Relaxed structures from a DFT study of P on Sb's site in BiSbTe3 (P2/m)

They can include metastable forms and reference structures, such as a clean host or a free molecule. Learned potentials proposed many of the starting structures, and made any amorphous part.

A periodic cell (Bi10PSb9Te30), relaxed in r2SCAN+rVV10 with forces of up to 0.28 eV/Å left:
50
Lattice="-7.5259 8.6777 0.0044 5.0161 4.3389 10.3884 2.5098 8.6777 -10.3928" pbc="T T T"
Sb 1.27 10.858 -8.427
Bi -2.519 13.042 -8.349
Te 0.112 8.669 -6.732
Te 3.719 10.855 -6.657
Te 0.106 13.019 -6.744
Te -3.841 15.225 -6.623
Te -1.2 6.504 -3.765
Te -1.24 15.188 -3.755
Te -5.075 13.043 -3.683
Te 2.308 8.922 -3.56
Te -0.973 10.841 -3.606
Te 2.312 12.787 -3.547
P 1.23 10.834 -2.092
Sb 1.195 6.523 -1.955
Bi -2.453 8.651 -1.98
Sb -6.269 10.836 -2.044
Bi -2.473 13.022 -1.993
Bi 5.031 12.967 -2.004
Sb 1.184 15.121 -1.957
Bi -2.516 17.387 -2.004
Te 0.009 4.351 -0.034
Te -3.762 6.505 -0.022
Te 0.04 8.721 -0.039
Te -3.763 10.842 -0.01
Te 3.707 10.847 -0.025
Te 0.045 12.961 -0.027
Te -3.753 15.193 0
Te 3.752 15.191 -0.01
Te 0.017 17.349 -0.042
Sb -1.207 6.546 1.914
Sb 6.261 10.862 1.932
Sb -1.211 15.156 1.932
Bi 2.494 4.347 2.014
Bi -5.031 8.69 2.023
Sb -1.237 10.841 1.999
Bi 2.498 13.026 2.025
Bi 2.522 8.693 2.06
Te -2.416 8.659 3.67
Te 5.133 8.653 3.661
Te -2.413 13 3.666
Te 1.195 6.486 3.755
Te 1.218 10.848 3.774
Te 1.231 15.196 3.755
Te 3.78 6.477 6.604
Te -3.714 10.842 6.621
Te -0.094 8.652 6.686
Te -0.045 13.042 6.685
Bi 2.5 8.643 8.324
Sb -1.25 10.831 8.351
Te -2.498 13.006 10.358

A periodic cell (Bi10PSb9Te30, charge -2), relaxed in r2SCAN+rVV10 with forces of up to 0.14 eV/Å left:
50
Lattice="-7.5259 8.6777 0.0044 5.0161 4.3389 10.3884 2.5098 8.6777 -10.3928" pbc="T T T"
Sb 1.216 10.927 -8.384
Bi -2.492 13.05 -8.299
Te 0.056 8.588 -6.707
Te 0.041 12.922 -6.69
Te 3.677 10.878 -6.62
Te -3.844 15.22 -6.609
Te -1.219 15.174 -3.758
Te -1.236 6.502 -3.717
Te -5.072 13.044 -3.653
Te 2.473 13.173 -3.731
Te 2.26 8.819 -3.579
Te -1.026 10.748 -3.612
P 1.093 10.548 -2.201
Bi 4.925 13.016 -2.053
Sb 1.273 15.103 -2.075
Sb -6.321 10.844 -1.97
Bi -2.441 13.011 -1.973
Bi -2.514 17.385 -1.971
Sb 1.173 6.431 -1.945
Bi -2.531 8.632 -1.945
Te -0.034 4.312 0.023
Te -3.799 6.48 0.036
Te 0.008 8.687 -0.031
Te 3.722 10.849 -0.012
Te -3.765 10.858 0.023
Te 0.023 12.99 0.024
Te 7.512 13.026 -0.003
Te -3.771 15.165 0
Te 3.727 15.177 0.025
Te -0.022 17.353 0.004
Sb -1.166 6.707 1.918
Sb 6.208 10.855 1.907
Sb -1.185 15.148 1.916
Sb -1.225 10.912 1.963
Bi 2.48 4.359 2.058
Bi -5.081 8.691 2.051
Bi 2.553 8.71 2.066
Bi 2.523 13.032 2.07
Te -2.42 8.665 3.663
Te 5.112 8.654 3.668
Te -2.431 12.987 3.682
Te 1.198 6.542 3.752
Te 1.191 10.831 3.769
Te 1.189 15.157 3.773
Te 3.83 6.533 6.642
Te -3.754 10.843 6.637
Te -0.101 8.754 6.716
Te -0.076 13.049 6.726
Bi 2.47 8.649 8.365
Sb -1.287 10.859 8.413

A periodic cell (Bi10PSb9Te30), relaxed in r2SCAN+rVV10 with forces of up to 0.13 eV/Å left:
50
Lattice="-7.5259 8.6777 0.0044 5.0161 4.3389 10.3884 2.5098 8.6777 -10.3928" pbc="T T T"
Sb 1.258 10.861 -8.397
Bi -2.496 13.051 -8.304
Te 0.113 8.654 -6.733
Te 3.727 10.859 -6.656
Te 0.109 12.999 -6.72
Te -3.817 15.23 -6.606
Te -1.202 6.509 -3.751
Te -1.004 10.834 -3.66
Te -5.077 13.045 -3.679
Te -1.23 15.197 -3.747
Te 2.324 8.898 -3.62
Te 2.321 12.802 -3.594
P 1.232 10.828 -2.285
Bi -2.446 8.651 -1.955
Sb -6.273 10.829 -2.032
Bi -2.485 13.031 -1.984
Bi 5.038 12.969 -1.981
Bi -2.496 17.395 -1.989
Sb 1.197 6.513 -1.949
Sb 1.184 15.132 -1.947
Te 0.019 4.361 -0.029
Te -3.752 6.507 -0.01
Te 0.027 8.69 0.005
Te 3.745 10.847 0.01
Te -3.76 10.851 -0.003
Te 0.032 12.995 0.006
Te -3.746 15.193 -0.005
Te 3.755 15.193 -0.001
Te 0.033 17.333 -0.047
Sb -1.187 6.575 1.893
Sb 6.243 10.858 1.93
Sb -1.2 15.146 1.917
Bi 2.507 4.354 2.021
Bi -5.022 8.687 2.04
Sb -1.242 10.851 2.002
Bi 2.495 13.032 2.02
Bi 2.535 8.704 2.094
Te -2.403 8.671 3.673
Te 5.137 8.68 3.674
Te -2.406 13.003 3.675
Te 1.206 6.494 3.761
Te 1.218 10.859 3.78
Te 1.222 15.192 3.758
Te 3.785 6.477 6.611
Te -3.7 10.849 6.632
Te -0.092 8.653 6.692
Te -0.045 13.042 6.698
Bi 2.497 8.646 8.332
Sb -1.242 10.841 8.361
Te -2.489 13.006 10.352

A periodic cell (Bi10PSb9Te30, charge -2), relaxed in r2SCAN+rVV10 with forces of up to 0.18 eV/Å left:
50
Lattice="-7.5259 8.6777 0.0044 5.0161 4.3389 10.3884 2.5098 8.6777 -10.3928" pbc="T T T"
Sb 1.238 10.904 -8.403
Bi -2.567 13.053 -8.368
Te 0.074 13.047 -6.757
Te 0.055 8.76 -6.652
Te 3.712 10.851 -6.639
Te -3.802 15.183 -6.619
Te -1.203 6.499 -3.804
Te 2.443 8.53 -3.815
Te -5.025 12.898 -3.739
Te -1.197 15.201 -3.733
Te -0.909 10.894 -3.564
Te 2.278 12.869 -3.516
Sb 1.335 6.512 -2.17
Bi -2.628 17.345 -2.1
Bi -2.376 8.638 -1.986
Sb -6.255 10.771 -2.035
P 1.143 11.176 -2.037
Bi -2.475 13.01 -1.998
Bi 5.003 12.968 -1.984
Sb 1.171 15.253 -1.901
Te 0.003 4.297 -0.017
Te -3.757 6.508 -0.037
Te 3.74 6.503 -0.031
Te 0.08 8.654 -0.043
Te -3.754 10.818 -0.031
Te 3.748 10.843 0.023
Te 0.058 12.978 -0.04
Te 3.76 15.187 -0.014
Te -0.053 17.404 0.023
Sb -1.174 6.536 1.849
Sb -1.151 15.001 1.829
Sb -1.187 10.743 1.895
Bi 2.519 4.321 2.01
Bi -5.054 8.658 2.034
Sb 6.202 10.81 2
Bi 2.551 13.027 2.048
Bi 2.594 8.679 2.081
Te -2.394 8.642 3.626
Te -2.373 12.955 3.608
Te 1.21 6.474 3.74
Te 5.117 8.721 3.706
Te 1.2 10.832 3.737
Te 1.181 15.184 3.704
Te 3.785 6.457 6.601
Te -3.747 10.838 6.622
Te -0.093 8.656 6.713
Te -0.031 12.992 6.71
Bi 2.55 8.647 8.337
Sb -1.295 10.828 8.408
Te -2.508 13.005 10.379

A periodic cell (Bi20PSb19Te60), relaxed in r2SCAN+rVV10:
100
Lattice="10.0357 4.3389 -10.3972 -2.5098 13.0166 10.3928 12.5419 4.3389 10.384" pbc="T T T"
Te 7.591 4.322 -6.705
Te 11.216 6.492 -6.643
Te 13.856 6.518 -3.719
Te 9.875 4.549 -3.595
Te 6.543 6.515 -3.64
Te 9.871 8.492 -3.586
P 8.766 6.509 -2.287
Sb 16.299 6.512 -1.987
Bi 12.543 8.638 -1.959
Bi 5.061 4.327 -1.946
Sb 8.718 10.818 -1.896
Te 3.765 2.174 0.005
Te 7.547 4.369 0.034
Te 3.759 6.511 0.039
Te 11.252 6.509 0.028
Te 7.544 8.642 0.031
Te 15.041 8.678 0.005
Te 18.803 10.844 -0.002
Te 11.286 10.853 0.046
Te 7.529 12.999 0.004
Te 15.047 13.019 0.006
Te 11.28 15.182 0.019
Te 7.531 17.353 -0.001
Sb 6.27 6.494 2.034
Sb 13.75 6.5 1.95
Sb 6.299 10.784 1.954
Sb 13.806 10.846 2.02
Sb 21.336 10.843 1.972
Bi 17.54 13.014 2.02
Sb 6.263 15.178 2.029
Sb 13.79 15.188 2.026
Bi 2.493 4.33 2.055
Bi 10.027 4.334 2.069
Bi 2.482 8.672 2.069
Bi 10.022 8.674 2.068
Bi 17.544 8.663 2.05
Bi 10.013 13.015 2.068
Bi 10.033 17.343 2.053
Te 5.082 4.313 3.706
Te 5.08 8.665 3.706
Te 12.623 8.66 3.704
Te 5.087 13.001 3.697
Te 12.612 13.012 3.713
Te 20.128 12.995 3.67
Te 12.612 17.351 3.685
Te 1.164 6.475 3.783
Te 8.707 6.497 3.789
Te 16.231 6.503 3.757
Te 8.692 10.841 3.771
Te 16.258 10.836 3.769
Te 8.692 15.204 3.789
Te 16.234 15.175 3.76
Te 7.454 4.354 6.727
Te 3.793 6.488 6.673
Te 11.357 6.521 6.658
Te -0.085 8.647 6.745
Te 7.45 8.688 6.723
Te 15.021 8.704 6.733
Te 3.82 10.848 6.652
Te 11.36 10.863 6.659
Te 15.014 13.023 6.73
Te 7.441 13.062 6.739
Te 3.823 15.195 6.689
Te 11.329 15.224 6.669
Te 18.877 15.186 6.683
Te 14.973 17.36 6.715
Bi 10.049 4.347 8.384
Sb 6.239 6.515 8.415
Sb 13.79 6.518 8.408
Bi 2.503 8.668 8.375
Bi 10.04 8.682 8.381
Sb -1.268 10.838 8.411
Sb 6.255 10.85 8.404
Sb 13.797 10.854 8.406
Bi 2.506 13.004 8.376
Bi 10.033 13.032 8.372
Bi 17.591 13.032 8.438
Sb 13.767 15.177 8.403
Bi 10.038 17.395 8.434
Bi 17.554 17.361 8.374
Sb 6.209 15.212 8.488
Te 12.542 8.68 10.402
Te 8.77 10.849 10.404
Te 5.022 13.031 10.39
Te 12.539 13.019 10.415
Te 8.775 15.192 10.423
Te 16.294 15.17 10.402
Te 12.535 17.352 10.396
Te 16.3 19.52 10.401
Sb 3.806 15.238 12.339
Sb 11.288 10.839 12.388
Bi 7.513 13.015 12.445
Sb 11.297 15.178 12.402
Bi 15.043 17.37 12.467
Te 10.098 12.997 14.097
Te 10.105 17.35 14.095
Te 6.19 15.177 14.155
Te 13.723 15.179 14.168
Te 8.839 15.188 17.052
Te 12.471 17.366 17.105

A periodic cell (Bi10PSb9Te30), relaxed in HSE06:
50
Lattice="-7.5259 8.6777 0.0044 5.0161 4.3389 10.3884 2.5098 8.6777 -10.3928" pbc="T T T"
Sb 1.237 10.86 -8.382
Bi -2.483 13.044 -8.305
Te 0.118 8.661 -6.77
Te 3.704 10.859 -6.684
Te 0.1 12.967 -6.73
Te -3.803 15.217 -6.643
Te -1.197 6.501 -3.702
Te -5.087 13.015 -3.659
Te -1.226 15.193 -3.695
Te 2.323 8.914 -3.605
Te -0.991 10.829 -3.634
Te 2.309 12.789 -3.575
P 1.231 10.827 -2.34
Sb -6.268 10.813 -2.054
Bi -2.51 13.028 -1.98
Bi 5.045 12.964 -1.957
Bi -2.5 17.398 -1.977
Sb 1.174 6.488 -1.928
Bi -2.443 8.642 -1.933
Sb 1.162 15.121 -1.916
Te 0.026 17.323 -0.06
Te 0.022 4.381 -0.038
Te -3.753 6.508 -0.016
Te 0.011 8.641 0.009
Te -3.76 10.846 -0.008
Te 3.779 10.849 0.026
Te 0.019 13.041 0.014
Te -3.747 15.185 -0.016
Te 3.755 15.187 -0.007
Sb -1.183 6.58 1.859
Sb 6.224 10.866 1.915
Sb -1.213 15.144 1.895
Bi 2.49 4.345 1.998
Bi -5.034 8.683 2.033
Sb -1.268 10.849 2.02
Bi 2.481 13.042 2.001
Bi 2.555 8.711 2.098
Te -2.392 8.69 3.641
Te -2.403 12.995 3.639
Te 1.203 6.51 3.701
Te 5.128 8.7 3.66
Te 1.205 10.863 3.744
Te 1.193 15.189 3.706
Te 3.791 6.473 6.645
Te -0.092 8.67 6.706
Te -3.691 10.848 6.675
Te -0.053 13.038 6.723
Bi 2.47 8.635 8.324
Sb -1.24 10.833 8.353
Te -2.498 12.998 10.354

A periodic cell (Bi10PSb9Te30, charge -2), relaxed in HSE06:
50
Lattice="-7.5259 8.6777 0.0044 5.0161 4.3389 10.3884 2.5098 8.6777 -10.3928" pbc="T T T"
Sb 1.2 10.925 -8.374
Bi -2.482 13.046 -8.301
Te 0.052 8.587 -6.738
Te 3.67 10.882 -6.652
Te 0.038 12.917 -6.703
Te -3.835 15.21 -6.652
Te -1.247 6.48 -3.68
Te 2.494 13.214 -3.729
Te -1.198 15.171 -3.71
Te -5.084 13.028 -3.625
Te 2.226 8.787 -3.531
Te -1.01 10.708 -3.549
P 1.088 10.505 -2.179
Bi 4.926 13.039 -2.051
Sb 1.288 15.138 -2.083
Sb 1.186 6.417 -1.962
Bi -2.539 8.618 -1.921
Sb -6.322 10.846 -1.949
Bi -2.43 13.005 -1.945
Bi -2.492 17.386 -1.941
Te -0.009 0.014 0.003
Te -0.046 4.293 0.037
Te 0.006 8.691 -0.041
Te -3.759 10.859 0.024
Te 3.752 10.863 -0.023
Te 0.026 13.009 0.014
Te -3.771 15.149 -0.021
Te 3.728 15.169 0.032
Te -0.037 17.351 0.004
Te -3.82 6.465 0.05
Sb -1.159 6.748 1.91
Sb 6.194 10.848 1.883
Sb -1.192 15.135 1.883
Bi 2.479 4.363 2.037
Bi -5.099 8.694 2.032
Bi 2.567 8.725 2.039
Sb -1.228 10.925 1.959
Bi 2.52 13.033 2.058
Te -2.404 8.698 3.627
Te 5.118 8.67 3.624
Te -2.421 12.987 3.646
Te 1.217 6.577 3.696
Te 1.193 10.823 3.73
Te 1.14 15.144 3.717
Te 3.841 6.54 6.679
Te -0.101 8.752 6.75
Te -3.754 10.845 6.683
Te -0.1 13.036 6.767
Bi 2.477 8.649 8.396
Sb -1.293 10.866 8.44

A periodic cell (Bi10PSb9Te30), relaxed in DD-RSH-CAM:
50
Lattice="-7.5259 8.6777 0.0044 5.0161 4.3389 10.3884 2.5098 8.6777 -10.3928" pbc="T T T"
Sb 1.256 10.863 -8.396
Bi -2.498 13.046 -8.311
Te 0.119 8.658 -6.755
Te 3.714 10.859 -6.656
Te 0.116 13.002 -6.731
Te -3.824 15.221 -6.619
Te -1.2 6.503 -3.749
Te -5.09 13.029 -3.679
Te -1.23 15.196 -3.74
Te 2.306 8.928 -3.586
Te -0.979 10.832 -3.63
Te 2.302 12.77 -3.56
P 1.224 10.825 -2.262
Bi -2.449 8.637 -1.954
Sb -6.276 10.823 -2.05
Bi -2.492 13.028 -1.993
Bi 5.044 12.963 -1.975
Bi -2.497 17.393 -1.986
Sb 1.178 6.506 -1.945
Sb 1.167 15.119 -1.936
Te 0.027 17.329 -0.055
Te 0.02 4.368 -0.036
Te -3.759 6.51 -0.014
Te 0.02 8.674 -0.011
Te -3.764 10.845 -0.008
Te 3.749 10.852 0.002
Te 0.026 13.007 -0.004
Te -3.751 15.184 -0.009
Te 3.755 15.19 -0.006
Sb -1.184 6.572 1.875
Sb 6.237 10.858 1.918
Sb -1.214 15.147 1.911
Bi 2.494 4.347 2.017
Bi -5.032 8.687 2.043
Sb -1.25 10.848 2.008
Bi 2.483 13.036 2.013
Bi 2.54 8.705 2.084
Te 1.203 6.504 3.737
Te -2.393 8.676 3.658
Te 5.134 8.672 3.666
Te -2.401 12.992 3.66
Te 1.209 15.194 3.735
Te 1.215 10.854 3.765
Te 3.781 6.474 6.613
Te -3.703 10.847 6.64
Te -0.1 8.664 6.695
Te -0.057 13.041 6.701
Bi 2.488 8.643 8.322
Sb -1.251 10.833 8.356
Te -2.497 13.002 10.36

A periodic cell (Bi10PSb9Te30, charge -2), relaxed in DD-RSH-CAM:
50
Lattice="-7.5259 8.6777 0.0044 5.0161 4.3389 10.3884 2.5098 8.6777 -10.3928" pbc="T T T"
Sb 1.212 10.922 -8.379
Bi -2.492 13.046 -8.298
Te 0.062 8.587 -6.723
Te 0.051 12.937 -6.7
Te 3.677 10.88 -6.627
Te -3.84 15.215 -6.629
Te -1.239 6.491 -3.707
Te 2.475 13.17 -3.721
Te -1.221 15.171 -3.736
Te 2.232 8.813 -3.556
Te -1.008 10.72 -3.583
Te -5.08 13.036 -3.643
P 1.097 10.546 -2.188
Sb 1.271 15.121 -2.075
Sb 1.184 6.426 -1.952
Sb -6.322 10.843 -1.96
Bi -2.438 13.003 -1.963
Bi 4.931 13.022 -2.049
Bi -2.511 17.384 -1.959
Bi -2.541 8.625 -1.939
Te -0.041 4.306 0.023
Te -3.808 6.475 0.039
Te 0.013 8.699 -0.043
Te -3.762 10.86 0.022
Te 3.73 10.854 -0.019
Te 0.03 12.996 0.021
Te 7.507 13.03 -0.004
Te -3.766 15.16 -0.006
Te 3.727 15.178 0.025
Te -0.025 17.351 0.006
Sb -1.164 6.715 1.916
Sb 6.206 10.849 1.894
Sb -1.194 15.147 1.901
Bi 2.482 4.366 2.05
Bi -5.086 8.695 2.041
Sb -1.223 10.917 1.959
Bi 2.561 8.716 2.056
Bi 2.52 13.028 2.066
Te -2.412 8.678 3.649
Te 5.12 8.661 3.649
Te 1.208 6.564 3.736
Te -2.417 12.987 3.665
Te 1.158 15.153 3.747
Te 1.192 10.826 3.762
Te 3.829 6.533 6.655
Te -0.099 8.747 6.729
Te -3.756 10.843 6.657
Te -0.094 13.046 6.742
Bi 2.473 8.653 8.375
Sb -1.293 10.857 8.426
